First-principles data

At the MACE-MPA-0 (machine-learned potential) level, Mg2Ir2Si in P4/mbm (remark: without LO-TO splitting) shows a highest Γ-point phonon frequency of 361 cm⁻¹.
At the HSE06 level, a neutral I-on-Br antisite (I_Br) (5-fold site) in Br5 Cs2 I1 Th1 in I4mm (36-atom cell, μi = μi(pure element)) shows a defect formation energy of 0.57 eV.
At the HSE06 level, a Nb-on-Hf substitution (Nb_Hf) in Hf2 Si1 in I4/mcm (doped with 25% niobium) shows an electronic DOS in a window of about ±0.4 eV centered on the Fermi energy of 0.348 states/eV per atom.
According to PBEsol, a neutral As vacancy defect (Vac_As) (site 4 of 4) in a sheet of As2 Ge1 (48-site supercell) has a conduction band minimum below the vacuum level of 4.78 eV.
At the SOGGA level, a neutral Ag vacancy (7-fold site) in Sr7Pd2Ag2 in Imm2 (33-atom cell, from the pure elements) (remark: doubtful: it includes the strain energy of another functional's geometry) shows a defect formation energy of 0.27 eV.
According to AM05, the (001) Al1 Fe1 Ge1 surface in P4/nmm (film thickness 16.4 Å) has a vacuum work function of 3.75 eV.
According to PBEsol, the (11-20) As1 Cd1 Sb1 Sn1 surface in R3m (film thickness 8.9 Å) has a surface formation energy of 0.48 J m⁻².
At the r2SCAN level, a Sn-on-Hf substitution (Sn_Hf) in Ca3 Hf2 N6 Ta1 in C2/m (1 out of 6) shows a unit-cell edge length a of 14.53 Å, a b lattice parameter of 3.242 Å, a unit cell dimension c of 6.707 Å, an average nearest-neighbor distance at the 6-coordinate dopant site of 2.260 Å and a relative change in mean atomic volume of 0.345 %.